Calculated properties

rev-vdW-DF2 predicts that an ordered monolayer of the carboxylic acid C19H38O2 (R-COOH → RCOO* + H*, R = octadecyl, H* on a surface anion) on bare rutile SnO2(110) (4.66 molecules per nm², 2 per cell) (remark: this kind of calculation missed its lab check; sensitive to the slab's thickness; such tilts were far too large; not every molecule is bonded to the surface; protons moved, so the layer isn't quite the equation's product) has an average chain tilt angle with respect to the surface normal of 38.5 deg.

rev-vdW-DF2 predicts that an ordered monolayer of the amine C8H19N (R-NH2 → RNH2*, R = octyl) on bare θ-TaN(0001), ending in Ta (3.84 molecules per nm², 2 per cell) (remark: this kind of calculation missed its lab check; such tilts were far too large) has an average chain tilt angle with respect to the surface normal of 49 deg.

rev-vdW-DF2 predicts that an ordered monolayer of the carboxylic acid C13H10O2 (R-COOH → RCOO* + H*, R = biphenyl-4-yl, H* on a surface anion) on pristine (001) facet of monoclinic-phase HfO2 (packing density 3.79 molecules/nm², 2 per supercell) (remark: this kind of calculation missed its lab check; such tilts were far too large; includes a rearrangement of the surface) has an average chain tilt angle with respect to the surface normal of 23 deg.

rev-vdW-DF2 predicts that an ordered monolayer of the phosphonic acid C7H9O3P (R-PO(OH)2 → RPO3H* + ½ H2, R = benzyl) on pristine (111) facet of Rh (packing density 4.02 molecules/nm², 2 per supercell) (remark: this kind of calculation missed its lab check; such tilts were far too large) has an average chain tilt angle with respect to the surface normal of 41 deg.

rev-vdW-DF2 predicts that an ordered monolayer of the phosphonic acid C7H9O3P (R-PO(OH)2 → RPO3H* + ½ H2, R = benzyl) on pristine (111) facet of Ag (packing density 3.97 molecules/nm², 2 per supercell) (remark: this kind of calculation missed its lab check; such tilts were far too large) has an average chain tilt angle with respect to the surface normal of 45 deg.

rev-vdW-DF2 predicts that an ordered monolayer of the phosphonic acid C18H39O3P (R-PO(OH)2 → RPO3H* + H*, R = octadecyl, H* on a surface anion) on bare GaN(10-10) surface (packing density 4.06 molecules/nm², 2 per supercell) (remark: this kind of calculation missed its lab check; such tilts were far too large; protons moved, so the layer isn't quite the equation's product) has an average chain tilt angle with respect to the surface normal of 46 deg.

rev-vdW-DF2 predicts that an ordered monolayer of the phosphonic acid C6H6F9O3P (R-PO(OH)2 → RPO3H* + H*, R = 1H,1H,2H,2H-perfluorohexyl, H* on a surface anion) on pristine (001) facet of monoclinic-phase WO3 (packing density 3.69 molecules/nm², 2 per supercell) (remark: this kind of calculation missed its lab check; such tilts were far too large; protons moved, so the layer isn't quite the equation's product) has an average chain tilt angle with respect to the surface normal of 20 deg.

rev-vdW-DF2 gives an ordered monolayer of the alcohol C8H18O (R-OH → RO* + H*, R = octyl, H* on a surface anion) on clean wz-ZnO(10-10) surface (packing density 3.98 molecules/nm², 2 per supercell) (remark: this kind of calculation missed its lab check; such tilts were far too large; protons moved, so the layer isn't quite the equation's product) an average chain tilt angle with respect to the surface normal of 47.5 deg.